PET-MAD-S 1.6 (machine-learned potential) run on CdCuZnTe3 [Imm2], +1% uniaxial strain along [010], other dimensions held finished: strain energy Es = 0.623 meV atom⁻¹, longitudinal stress in uniaxial tension (+) or compression (−) = 0.681 GPa
DFT (PBEsol) run on WMoS4, two-dimensional structure, in-plane uniaxial ε = +3%, ⊥ shortest lattice translation finished: strain energy Es = 10.30 meV atom⁻¹, uniaxial stress as force per unit width (positive for tension) = 3.859 N/m
MACE-MPA-0 (machine-learned potential) run on CdMgZn2Te4 [No. 25], +4.5% [010] uniaxial strain, lateral dimensions fixed finished: strain energy Es = 12.06 meV atom⁻¹, longitudinal stress in uniaxial tension (+) or compression (−) = 2.509 GPa
CHGNet 0.3.0 (machine-learned potential) run on TaW3Mo2 [No. 8], -3% [010] uniaxial strain finished: strain energy Es = 5.712 meV atom⁻¹, longitudinal stress in uniaxial tension (+) or compression (−) = -3.889 GPa
GFN1-xTB (tight binding) run on C3Si [P3m1], +3.6% shear strain between [0001] and [1-100] finished: strain energy Es = 6.124 meV atom⁻¹, σ_shear = 6.567 GPa
PET-OMat-S (machine-learned potential) run on W2MoO9 [No. 65], +2% [100] uniaxial strain, lateral dimensions fixed finished: strain energy Es = 6.723 meV atom⁻¹, longitudinal stress in uniaxial tension (+) or compression (−) = 6.835 GPa
PET-MAD-S 1.6+D3(BJ) (machine-learned potential) run on MgCdZn2Se4 [No. 6], biaxially strained by -0.8% in the (001) plane finished: strain energy Es = 0.967 meV atom⁻¹, mean biaxial stress (tension positive) = -0.765 GPa
MACE-MPA-0 (machine-learned potential) run on ZnO (zinc oxide), biaxially strained by -1.5% in the (0001) plane finished: strain energy Es = 3.831 meV atom⁻¹, mean biaxial stress (tension positive) = -3.342 GPa